Calculated properties

Zr4MoHfN6 [Pm] was studied in hybrid DFT (HSE06), where its average volume per atom equals 11.5 Å³/atom.